Simulation summary

Crystal & Space group & Method & Computed bandgap energy [eV] \\
\hline
Cs$_2$LuGaO$_4$ & #1 & r²SCANh & 4.06 \\
ScNb2N2H & P-3m1 & r2SCAN & 0.00 \\
Cd$_2$SeS & #33 & r2SCAN & 1.36 \\
SrGe$_2$O$_5$ & #55 & HSE06 & 4.22 \\
Mg6GeAsN2 & Fm-3m & r2SCAN & 0.00 \\
GdBiCr$_2$O$_6$ & #31 & HSE06 & 3.79 \\
K$_3$NaLuTaO$_6$ & #5 & r²SCANh & 5.55 \\
Cs$_4$HgGa$_2$SiTe$_8$ & #9 & HSE06 & 1.27 \\